Simulation summary

Formula	Symmetry	System	Method	Remark	Result
SiO2(101) (α-cristobalite, 4.9 single silanols/nm²)	-	band of the O-H stretch of weakly hydrogen-bonded OH bonded to Hf and Si (one mode per cell) at the reacting site after the step Hf-O-H* + HfCl4 → Hf-O-HfCl3* + HCl (earlier: HfCl4 binds at O-H and loses Cl as HCl, then H2O replaces the grafted group's Cl with OH, releasing HCl (three times)), 1.6 nm² surface cell	PBEsol	such values missed their lab check in r2SCAN+rVV10; the product may have lower forms	harmonic vibrational wavenumber ν̃ 3433 1/cm
clean Si(001)-(2×1) surface	-	band of the scissor of GeH2 bonded to Ge (mixed with the scissor of GeH2 bonded to Ge and Si; one mode per cell) at the reacting site after the step Ge2H6(g) → Ge2H5* + H* (at neighbouring atoms of two dimers in one row (bare Si and bare Si)), 2.4 nm² surface cell	rev-vdW-DF2	the product may have lower forms	harmonic vibrational wavenumber ν̃ 801 1/cm
4H-SiC	P63mc	Ga on Si's site next to interstitial H, 4H polytype, charge 0, C1 symmetry, local vibrational mode: the highest of 3, mainly a stretch of C-H	HSE06 at r²SCAN's lattice	rough, as the stretch pulls hard on its neighbours	ω_harm 2958 1/cm
β-Si3N4(0001) with 6.0 NH2 and 6.0 NH per nm²	-	band of the scissor of NH2 bonded to Si (2 modes per cell) at the reacting site before the step N-H* + SiMe3Cl → N-SiMe2Cl* + CH4, 1.5 nm² cell	HSE06-D3(BJ)	such values missed their lab check in r2SCAN+rVV10	intensity-weighted band center in the harmonic approximation 1535 1/cm
monoclinic HfO2	P21/c	Al on Hf's site next to Si on Hf's site, charge -1, C1 symmetry, local vibrational mode: the 2nd highest of 3	r2SCAN	its lab check passed, but had no case like this	ω_harm 874 1/cm; harmonic frequency with the defect's ²⁸Si replaced by ³⁰Si 866 1/cm
germanium	-	complex formed by a substitutional nitrogen impurity and a substitutional silicon impurity, at the measured lattice, charge +1, C3v symmetry, local vibrational mode: the 2nd highest of 4, shared by the defect's N and Si, 2-fold degenerate	RPBE	-	vibrational wavenumber in the harmonic approximation using a cell with 64 sites and a single k point 393 1/cm
GaN(0001) with 0.75 ML NH2 and 0.25 ML NH3 on the top-layer Ga atoms	-	band of the less bonded N-H stretch of hydrogen-bonded NH2 bonded to Ga (3 modes per cell), 1.0 nm² surface cell	r²SCAN+rVV10	the slab has an unscreened polarization field	intensity-weighted band center in the harmonic approximation 3481 1/cm; vibrational wavenumber in the harmonic approximation with hydrogen exchanged for deuterium 2549 1/cm